Computed values

amorphous In-Ga-Zn-O (In:Ga:Zn = 1:3:6), Zn atom (bonded to 4 O; 3.70 Å from the defect) at an O vacancy with one H 3.6 Å away (charge -1; as H on metal; the missing O was bonded to 4 Zn; the metals nearest to the vacant site are Zn at 1.6 Å, In at 1.6 Å, Zn at 1.9 Å, Zn at 3.3 Å and Zn at 3.5 Å)
functional: HSE06 on r2SCAN geometries
remark: such values missed their lab check; a learned potential made the glass; metals trap two of the electrons, and in HSE06 such forms are almost never as stable as charge +1
QCC C_Q for Zn-67: 18.1 MHz

reaction Al(CH3CH(CH2)CH3)3I* → Al(CH3CH(CH2)CH3)3* + I* on Al/Cu-terminated η2-CuAl(001) (axes b < c < a)
functional: harmonic transition-state theory on optB88-vdW//rev-vdW-DF2
remark: the same calculation in rev-vdW-DF2 missed its lab check on barriers; a pose with a barely broken bond is lower
log10 of the reverse rate constant in s⁻¹ at 300 °C, per site at unit coverages: 8.7